Ga5H9 (space group I4mm) (at 0.5 GPa) was studied in GW (G₀W₀@PBEsol), where its strong optical absorption onset E_onset at 10 μm⁻¹ equals 4.471 eV, its R at 589 nm equals 12.16 %, its index of refraction n for 589 nm light equals 2.071, its absorption index k at 589 nm equals 0.000, its index of refraction n for 193 nm light equals 2.175 and its absorption index k at 193 nm equals 1.369.

Within HSE03, AsF3 (arsenic trifluoride) (space group P63/mmc) is found to have a strong optical absorption onset E_onset at 10 μm⁻¹ of 4.634 eV, a R at 589 nm of 13.89 %, an index of refraction n for 589 nm light of 2.188, an absorption index k at 589 nm of 0.000, an index of refraction n for 193 nm light of 1.860 and an absorption index k at 193 nm of 1.385.

Within DFT-PBEsol, Cd2BiSbO6 (space group R-3) (same cell size and shape as Zn2BiSbO6) is found to have a strong optical absorption onset E_onset at 10 μm⁻¹ of 2.977 eV, a R at 589 nm of 19.31 %, an index of refraction n for 589 nm light of 2.568, an absorption index k at 589 nm of 0.014, an index of refraction n for 193 nm light of 2.061 and an absorption index k at 193 nm of 1.106.

Within LC-ωPBE, scheelite yttrium niobate is found to have a strong optical absorption onset E_onset at 10 μm⁻¹ of 11.39 eV, a R at 589 nm of 7.878 %, an index of refraction n for 589 nm light of 1.780, an absorption index k at 589 nm of 0.000, an index of refraction n for 193 nm light of 1.883 and an absorption index k at 193 nm of 0.000.

AgH4WNTe4 (space group I-4) was studied in r2SCAN+D3(BJ), where its strong optical absorption onset E_onset at 10 μm⁻¹ equals 1.077 eV, its R at 589 nm equals 34.93 %, its index of refraction n for 589 nm light equals 3.196, its absorption index k at 589 nm equals 1.429, its index of refraction n for 193 nm light equals 1.834 and its absorption index k at 193 nm equals 1.639.

CdHg3MgSe5 (space group Imm2) (at p = 4.5 GPa) was studied in r2SCAN+D4, where its strong optical absorption onset E_onset at 10 μm⁻¹ equals 2.165 eV, its R at 589 nm equals 26.03 %, its index of refraction n for 589 nm light equals 3.015 and its absorption index k at 193 nm equals 1.636.

Within DFT-r2SCAN, Mg3BN3 (space group P4/mmm) (+2% biaxial strain in the (001) plane, other dimensions held) is found to have a strong optical absorption onset E_onset at 10 μm⁻¹ of 3.827 eV, a R at 589 nm of 14.30 %, an index of refraction n for 589 nm light of 2.205, an absorption index k at 589 nm of 0.139, an index of refraction n for 193 nm light of 2.324 and an absorption index k at 193 nm of 0.818.

Within DFT (LDA), Ca3As2 (calcium arsenide) (space group P63/mmc) is found to have a strong optical absorption onset E_onset at 10 μm⁻¹ of 2.082 eV, a R at 589 nm of 33.03 %, an index of refraction n for 589 nm light of 3.626, an absorption index k at 589 nm of 0.507, an index of refraction n for 193 nm light of 1.254 and an absorption index k at 193 nm of 1.746.

BaGeAs2O8 (space group C2/m) (+1.6% biaxial strain in the (001) plane, other dimensions held) was studied in DFT-PBEsol, where its strong optical absorption onset E_onset at 10 μm⁻¹ equals 4.201 eV, its R at 589 nm equals 10.81 %, its index of refraction n for 589 nm light equals 1.979, its absorption index k at 589 nm equals 0.000, its index of refraction n for 193 nm light equals 1.991 and its absorption index k at 193 nm equals 0.591.

MgZnC (space group P-43m) was studied in DFT-PBEsol, where its strong optical absorption onset E_onset at 10 μm⁻¹ equals 2.262 eV, its R at 589 nm equals 32.75 %, its index of refraction n for 589 nm light equals 3.631, its absorption index k at 589 nm equals 0.390, its index of refraction n for 193 nm light equals 2.101 and its absorption index k at 193 nm equals 2.855.

SNF (space group P-421c) (at p = 3 GPa) was studied in r2SCAN+D3(BJ), where its strong optical absorption onset E_onset at 10 μm⁻¹ equals 4.521 eV, its R at 589 nm equals 11.76 %, its index of refraction n for 589 nm light equals 2.044, its absorption index k at 589 nm equals 0.000, its index of refraction n for 193 nm light equals 2.169 and its absorption index k at 193 nm equals 0.703.

Within DFT-PBEsol, Fr2NiF6 (space group Fm-3m) is found to have a strong optical absorption onset E_onset at 10 μm⁻¹ of 2.712 eV, a R at 589 nm of 9.862 %, an index of refraction n for 589 nm light of 1.916, an absorption index k at 589 nm of 0.003, an index of refraction n for 193 nm light of 1.339 and an absorption index k at 193 nm of 0.005.

Within HSEsol, Ca5B3O9F (space group Cm) (+6.75% shear strain between [100] and [010]) is found to have a strong optical absorption onset E_onset at 10 μm⁻¹ of 7.726 eV, a R at 589 nm of 6.000 %, an index of refraction n for 589 nm light of 1.649, an absorption index k at 589 nm of 0.000, an index of refraction n for 193 nm light of 1.878 and an absorption index k at 193 nm of 0.002.

AuTlI4 (space group C2/m) (at p = 0.5 GPa) was studied in DFT-HSE06, where its strong optical absorption onset E_onset at 10 μm⁻¹ equals 1.824 eV, its R at 589 nm equals 29.13 %, its index of refraction n for 589 nm light equals 2.813, its absorption index k at 589 nm equals 1.157, its index of refraction n for 193 nm light equals 1.569 and its absorption index k at 193 nm equals 1.592.

BaPb2Te3 (space group P-3m1) (+1% biaxial strain in the (0001) plane, other dimensions held) was studied in DD-r2SCANH, where its strong optical absorption onset E_onset at 10 μm⁻¹ equals 2.362 eV, its R at 589 nm equals 38.98 %, its index of refraction n for 589 nm light equals 4.323, its absorption index k at 589 nm equals 0.077, its index of refraction n for 193 nm light equals 0.925 and its absorption index k at 193 nm equals 1.188.

Within LAK, PbGe2SSe2 (space group Imm2) (at p = 2 GPa) is found to have a strong optical absorption onset E_onset at 10 μm⁻¹ of 1.663 eV, a R at 589 nm of 44.60 %, an index of refraction n for 589 nm light of 4.393, an absorption index k at 589 nm of 1.623, an index of refraction n for 193 nm light of 1.160 and an absorption index k at 193 nm of 2.064.